cassiterite (tin dioxide), gold on the tin site (AuSn), charge 0, spin 1/2, about C2h symmetry, nucleus: Sn with 6 O at 2.05 to 2.09 Å, 3.71 Å from the atom with the most spin, mean of 4 alike | PBEsol on HSE06 geometries (remark: the isotropic part lacks core polarization) | isotropic ¹¹⁹Sn hyperfine coupling a -33.3 MHz | axial ¹¹⁹Sn hyperfine coupling b (A∥ = a + 2b) -1.43 MHz